At the r2SCAN+rVV10 with HSE06 band edges level, a Mo interstitial defect (Mo(i)) in ordered Ga0.5Al0.5Sb (P-4m2, no. 115) (ordered alloy, under the most favorable growth conditions for the defect, Δμ_Mo = -0.18 eV relative to the elemental phase) (remark: a lower state may be missing; not checked against measurements) shows a formation energy in the +2 charge state with the Fermi level at the valence band maximum of 2.55 eV, a formation energy in the +1 charge state with the Fermi level at the valence band maximum of 2.65 eV, a formation energy in the 0 charge state with the Fermi level at the valence band maximum of 3.13 eV, a formation energy in the -1 charge state with the Fermi level at the valence band maximum of 4.64 eV and a defect formation energy E^f for a mid-gap Fermi level of 3.13 eV.
According to r2SCAN with HSE06 band edges, Co on Ba's site in rhombohedral BaTiO3 (R3m) (in the growth that favours it most, with chemical potentials relative to the elements of 0 eV for Co and -4.46 eV for Ba) (remark: not checked against measurements) has a formation energy in the +3 charge state with the Fermi level at the valence band maximum of -0.81 eV, a formation energy in the +2 charge state with the Fermi level at the valence band maximum of -1.24 eV, a formation energy in the 0 charge state with the Fermi level at the valence band maximum of 1.69 eV and a formation energy in the -1 charge state with the Fermi level at the valence band maximum of 5.08 eV.
At the r2SCAN with HSE06 band edges level, a Ni interstitial defect (Ni(i)) in Al7BN8 (Cm, no. 8) (ordered alloy, under the most favorable growth conditions for the defect, Δμ_Ni = 0 eV relative to the elemental phase) (remark: a lower state may be missing; not checked against measurements) shows a formation energy in the +2 charge state with the Fermi level at the valence band maximum of -0.57 eV, a formation energy in the +1 charge state with the Fermi level at the valence band maximum of 0.05 eV, a formation energy in the 0 charge state with the Fermi level at the valence band maximum of 2.26 eV, a formation energy in the -1 charge state with the Fermi level at the valence band maximum of 7.12 eV, a formation energy in the -2 charge state with the Fermi level at the valence band maximum of 11.99 eV and a formation energy in the -3 charge state with the Fermi level at the valence band maximum of 17.48 eV.
At the r2SCAN with HSE06 band edges level, C at the Se position (C(Se)) in ordered Mg0.125Zn0.875Se (F-43m, no. 216) (ordered alloy, 16e site, 3Zn+1Mg neighbours, mean bond 2.47 Å, C at 0 eV and Se at -1.7 eV relative to their elemental phases, under the growth that favours the defect most) (remark: an unsure finite-size correction; not checked against measurements) shows a formation energy in the +4 charge state with the Fermi level at the valence band maximum of 4.80 eV.
According to r2SCAN+rVV10 with HSE06 band edges, a Li interstitial defect (Li(i)) in γ-indium monoselenide (R3m, no. 160) (dopant-favourable growth limit, μ_Li − μ_Li(elemental) = -1.49 eV) (remark: a lower state may be missing; not checked against measurements) has a formation energy in the +1 charge state with the Fermi level at the valence band maximum of -0.48 eV and a defect formation energy E^f for a mid-gap Fermi level of 0.09 eV.
At the r2SCAN+rVV10 with HSE06 band edges level, interstitial Pd in 1T-HfS2 (P-3m1) (in the growth that favours it most, with chemical potentials relative to the elements of -0.06 eV for Pd) (remark: a lower state may be missing; not converged with the cell's size; not checked against measurements) shows a formation energy in the +3 charge state with the Fermi level at the valence band maximum of -1.15 eV.
According to r2SCAN+rVV10 with HSE06 band edges, Be at the Zn position (Be(Zn)) in ordered Mg0.5Zn0.5Se (P-4m2, no. 115) (ordered alloy, at the chemical-potential limit that minimizes the defect formation energy, μ_Be = -1.81 eV and μ_Zn = -1.59 eV referenced to the elements) (remark: not checked against measurements) has a formation energy in the +2 charge state with the Fermi level at the valence band maximum of 0.71 eV, a formation energy in the 0 charge state with the Fermi level at the valence band maximum of 0.26 eV and a defect formation energy E^f for a mid-gap Fermi level of 0.26 eV.
At the r2SCAN+rVV10 with HSE06 band edges level, interstitial Pd in wurtzite CdS (P63mc) (in the growth that favours it most, with chemical potentials relative to the elements of -0.16 eV for Pd) (remark: a lower state may be missing; not checked against measurements) shows a formation energy in the +2 charge state with the Fermi level at the valence band maximum of 0.32 eV, a formation energy in the +1 charge state with the Fermi level at the valence band maximum of 0.60 eV, a formation energy in the 0 charge state with the Fermi level at the valence band maximum of 1.42 eV and a defect formation energy E^f for a mid-gap Fermi level of 1.42 eV.
According to r2SCAN with HSE06 band edges, a Cr interstitial defect (Cr(i)) in ordered Hf0.5Zr0.5O2 (P-1, no. 2) (ordered alloy, under the most favorable growth conditions for the defect, Δμ_Cr = 0 eV relative to the elemental phase) (remark: a lower state may be missing; an unsure finite-size correction; not checked against measurements) has a formation energy in the +5 charge state with the Fermi level at the valence band maximum of -8.03 eV, a formation energy in the +4 charge state with the Fermi level at the valence band maximum of -7.68 eV and a formation energy in the +3 charge state with the Fermi level at the valence band maximum of -6.73 eV.
At the r2SCAN with HSE06 band edges level, Co on Zr's site in PbZrO3 (Pbam) (in the growth that favours it most, with chemical potentials relative to the elements of -1.77 eV for Co and -9.04 eV for Zr) (remark: not converged with the cell's size; not checked against measurements) shows a formation energy in the +2 charge state with the Fermi level at the valence band maximum of 1.10 eV.
At the r2SCAN with HSE06 band edges level, Ce on Ga's site in GaAl3P4 (P-43m) (an ordered alloy, in the growth that favours it most, with chemical potentials relative to the elements of -2.51 eV for Ce and 0 eV for Ga) (remark: not converged with the cell's size; not checked against measurements) shows a formation energy in the +1 charge state with the Fermi level at the valence band maximum of 2.17 eV, a formation energy in the 0 charge state with the Fermi level at the valence band maximum of 2.74 eV, a formation energy in the -1 charge state with the Fermi level at the valence band maximum of 5.40 eV and a defect formation energy E^f for a mid-gap Fermi level of 2.74 eV.
At the r2SCAN with HSE06 band edges level, Nb at the Ge position (Nb(Ge)) in tetragonal germanium dioxide (growth conditions chosen to minimise the dopant's formation energy, chemical potentials of -3.3 eV (Nb) and 0 eV (Ge) referenced to the elements) (remark: not checked against measurements) shows a formation energy in the +1 charge state with the Fermi level at the valence band maximum of -1.77 eV and a defect formation energy E^f for a mid-gap Fermi level of 0.11 eV.
According to HSE06 hybrid DFT, Hf on Nb's site in B-Nb2O5 (C2/c) (with the pure elements as reservoirs) (remark: a hybrid suits this metal reservoir poorly; not checked against measurements) has a formation energy in the +1 charge state with the Fermi level at the valence band maximum of -0.97 eV.
At the HSE06 hybrid DFT level, Re at the Y position (Re(Y)) in yttrium aluminum garnet (YAG) (chemical potentials referenced to the elemental phases) (remark: a hybrid suits this metal reservoir poorly; not checked against measurements) shows a formation energy in the -1 charge state with the Fermi level at the valence band maximum of 14.61 eV and a formation energy in the -2 charge state with the Fermi level at the valence band maximum of 20.39 eV.
According to r2SCAN+rVV10 with HSE06 band edges, Ge at the Se position (Ge(Se)) in monoclinic arsenic triselenide (P2_1/c, no. 14) (Wyckoff 4e, CN = 2 (As), ⟨d⟩ = 2.43 Å, best-case growth for incorporation, μ − μ(element) = -0.44 eV for Ge and -0.23 eV for Se) (remark: not checked against measurements) has a formation energy in the +3 charge state with the Fermi level at the valence band maximum of 1.06 eV.
At the r2SCAN+rVV10 with HSE06 band edges level, Sr at the In position (Sr(In)) in ordered In0.75Al0.25As (P-43m, no. 215) (ordered alloy, at the chemical-potential limit that minimizes the defect formation energy, μ_Sr = -2.61 eV and μ_In = -0.61 eV referenced to the elements) (remark: not checked against measurements) shows a formation energy in the +1 charge state with the Fermi level at the valence band maximum of 2.42 eV, a formation energy in the 0 charge state with the Fermi level at the valence band maximum of 2.40 eV, a formation energy in the -1 charge state with the Fermi level at the valence band maximum of 2.79 eV and a defect formation energy E^f for a mid-gap Fermi level of 2.27 eV.
At the r2SCAN+rVV10 with HSE06 band edges level, Ba on Mo's site in 2H-MoSe2 (P63/mmc) (in the growth that favours it most, with chemical potentials relative to the elements of -4.64 eV for Ba and -1.99 eV for Mo) (remark: not converged with the cell's size; not checked against measurements) shows a formation energy in the 0 charge state with the Fermi level at the valence band maximum of 7.65 eV.
At the r2SCAN+rVV10 with HSE06 band edges level, a Cr interstitial defect (Cr(i)) in Bi3SbTe6 (R-3m, no. 166) (ordered alloy, under the most favorable growth conditions for the defect, Δμ_Cr = -0.82 eV relative to the elemental phase) (remark: a lower state may be missing; not checked against measurements) shows a formation energy in the +3 charge state with the Fermi level at the valence band maximum of 0.49 eV, a formation energy in the +2 charge state with the Fermi level at the valence band maximum of 0.55 eV, a formation energy in the +1 charge state with the Fermi level at the valence band maximum of 0.84 eV and a defect formation energy E^f for a mid-gap Fermi level of 1.19 eV.
At the HSE06 hybrid DFT level, W at the Be position (W(Be)) in α-beryllium oxide (chemical potentials referenced to the elemental phases) (remark: a hybrid suits this metal reservoir poorly; not checked against measurements) shows a formation energy in the 0 charge state with the Fermi level at the valence band maximum of 11.22 eV, a formation energy in the -1 charge state with the Fermi level at the valence band maximum of 18.34 eV, a formation energy in the -2 charge state with the Fermi level at the valence band maximum of 26.06 eV, a formation energy in the -3 charge state with the Fermi level at the valence band maximum of 34.41 eV and a formation energy in the -4 charge state with the Fermi level at the valence band maximum of 43.07 eV.
At the r2SCAN+rVV10 with HSE06 band edges level, a Ta interstitial defect (Ta(i)) in ordered Mg0.75Cd0.25Te (P-43m, no. 215) (ordered alloy, under the most favorable growth conditions for the defect, Δμ_Ta = 0 eV relative to the elemental phase) (remark: a lower state may be missing; an unsure finite-size correction; not checked against measurements) shows a formation energy in the +5 charge state with the Fermi level at the valence band maximum of 1.38 eV and a formation energy in the +3 charge state with the Fermi level at the valence band maximum of 0.76 eV.
At the r2SCAN with HSE06 band edges level, Bi at the P position (Bi(P)) in ordered In0.5Al0.5P (P-4m2, no. 115) (growth conditions chosen to minimise the dopant's formation energy, chemical potentials of 0 eV (Bi) and -0.58 eV (P) referenced to the elements) (remark: not checked against measurements) shows a formation energy in the +2 charge state with the Fermi level at the valence band maximum of 1.12 eV, a formation energy in the 0 charge state with the Fermi level at the valence band maximum of 1.19 eV and a defect formation energy E^f for a mid-gap Fermi level of 1.19 eV.
At the r2SCAN with HSE06 band edges level, Ag at the La position (Ag(La)) in A-type lanthanum oxide (growth conditions chosen to minimise the dopant's formation energy, chemical potentials of 0 eV (Ag) and -7.53 eV (La) referenced to the elements) (remark: a lower state may be missing; not checked against measurements) shows a formation energy in the -3 charge state with the Fermi level at the valence band maximum of 10.74 eV and a formation energy in the -4 charge state with the Fermi level at the valence band maximum of 14.81 eV.
At the r2SCAN with HSE06 band edges level, Cd at the Y position (Cd(Y)) in rhombohedral yttrium oxyfluoride (R-3m, no. 166) (growth conditions chosen to minimise the dopant's formation energy, chemical potentials of -1.42 eV (Cd) and -8.27 eV (Y) referenced to the elements) (remark: not checked against measurements) shows a formation energy in the +1 charge state with the Fermi level at the valence band maximum of 1.02 eV, a formation energy in the 0 charge state with the Fermi level at the valence band maximum of 2.13 eV, a formation energy in the -1 charge state with the Fermi level at the valence band maximum of 3.37 eV, a formation energy in the -2 charge state with the Fermi level at the valence band maximum of 9.73 eV, a formation energy in the -3 charge state with the Fermi level at the valence band maximum of 15.62 eV and a defect formation energy E^f for a mid-gap Fermi level of 0.05 eV.
According to r2SCAN with HSE06 band edges + a hydrogenic model with r2SCAN's band mass, an Ag interstitial defect (Ag(i)) in ordered inverse spinel zinc orthostannate (P4_122, no. 91) (dopant-favourable growth limit, μ_Ag − μ_Ag(elemental) = 0 eV) (remark: a lower state may be missing; not checked against measurements) has a formation energy in the 0 charge state with the Fermi level at the valence band maximum of 4.07 eV.